Simulation summary

Formula, Space group, System, Method, Remark, Result, experiment
TiSrO3, #99, "point defect Fe_Ti, 12.5% Fe doping, -0.8% biaxial strain in the (001) plane", HSE06, doubtful, calculated largest Eg near the Fermi energy 1.354 eV, undoped TiSrO3 (perovskite): band gap 3.2 eV (approximate value)
zinc-blende GaAs(110), -, 14.1 Å thick layer, HSE06@PBE, -, calculated electronic band gap 1.3 eV, "bulk GaAs (sphalerite, F-43m): band gap 1.42 eV (298 K)"
GeBi2Sb2Te7, P3m1, -, rVV10, -, cell length a 4.418 Å; c-axis lattice parameter 24.09 Å, -
ordered Mg0.5Zn0.5O, #115, "point defect Ag_Mg, 1/8 substitution", LDA, -, total spin moment ms of the cell 0.999 μB; largest local magnetic moment (spin contribution) 0.315 μB, -
TiTaSi4, #22, -, PBEsol, -, cell length a 4.778 Å; b 8.248 Å; c-axis lattice parameter 8.591 Å; crystal density 6.693 g/cm³; ⟨dNN⟩ 2.536 Å; separation of the closest pair of atoms 2.519 Å, -
4H-SnS2, -, "2D form, 4 layers thick", HSE06, -, calculated minimum vertical band gap 2.477 eV, "bulk SnS2 (CdI2 type, P-3m1): smallest direct gap 2.88 eV (single crystal, forbidden direct transitions, optical absorption)"
HfNi5, F-43m, "Pt substituting for Ni (16-fold site), 1 in 20", PBE, doubtful: it includes the strain energy of another functional's geometry, substitutional energy -1.0 eV, -
CuPt-ordered GaAlAs2, R3m, "neutral As interstitial, 28-atom cell", HSE06+D3(BJ), -, calculated energy gap between occupied and unoccupied states 0.655 eV; total spin moment ms of the cell 1 μB; largest local magnetic moment (spin contribution) 0.172 μB, -
Sb2S3, -, 2D form, r²SCAN, -, ionization potential (IP) 6.2 eV, -
ordered Si2.5Ge0.5N4, #166, -, PBEsol, -, "E_mix (ref. Ge3N4 and Si3N4, both Fd-3m) 36.97 meV/atom", -
MoWSTe3, #8, "2D form, layer number N = 1", HSE06@PBE, -, calculated minimum vertical band gap 1.673 eV, -
Ni2InSb, Pmn21, -, PET-OMat-S (machine-learned potential), -, volume per atom 17 Å3/atom, -
RuBiO3, #161, -, RPBE, -, D(E) averaged from about 0.2 eV below to about 0.2 eV above EF 0.670 states/eV per atom, -
YScN2, P4/mmm, -, HSE03, -, calculated minimum vertical band gap 0.753 eV, -
GeSiO4, I41md, "(110) surface, 8.6 Å film", PBE, doubtful: it includes the strain energy of another functional's geometry, surface energy σ 0.8 J/m^2, -
Hg2Cd6SeSTe6, #160, -, LDA, -, volume per atom 31 Å3/atom, -